Simulation summary

According to r²SCAN+rVV10, a polar o-phase (Pca21) HfO2 (010) film with 6 layers of metal ions and vacuum on both sides (polarization axis c, -1.5% applied biaxial strain, adsorbate-free) (remark: not checked against measurements) has a σxx of the identically strained bulk (x ∥ 4.96 Å in-plane lattice vector, tensile > 0) of -6.73 GPa, a tension-positive in-plane stress of the strain-matched bulk at right angles to the 4.96 Å cell edge of -6.95 GPa, an absolute off-diagonal in-plane stress σxy of the equally strained bulk crystal (x ∥ 4.96 Å lattice vector) of 0.01 GPa, a longitudinal surface stress along the 4.96 Å edge of the surface cell (negative if compressive) of 3.86 N/m, a τ⊥ (surface stress normal to the 4.96 Å cell edge, tension positive) of 4.62 N/m and an absolute shear surface stress along the 4.96 Å lattice vector of 0.02 N/m. According to r²SCAN+rVV10, a polar o-phase (Pca21) Hf0.5Zr0.5O2 (001) film with 6 layers of metal ions and vacuum on both sides (polar axis c, Hf and Zr in alternate planes, at -1.5% biaxial strain, with 1 × (OH⁻ added on the positive face and H⁺ added on the negative face) per 26 Å² cell) (remark: not checked against measurements) has a σxx of the identically strained bulk (x ∥ 4.96 Å in-plane lattice vector, tensile > 0) of -7.48 GPa, a tension-positive in-plane stress of the strain-matched bulk at right angles to the 4.96 Å cell edge of -7.88 GPa, an absolute off-diagonal in-plane stress σxy of the equally strained bulk crystal (x ∥ 4.96 Å lattice vector) of 0.11 GPa, a longitudinal surface stress along the 4.96 Å edge of the surface cell (negative if compressive) of 2.77 N/m, a τ⊥ (surface stress normal to the 4.96 Å cell edge, tension positive) of 0.02 N/m and an absolute shear surface stress along the 4.96 Å lattice vector of 2.56 N/m.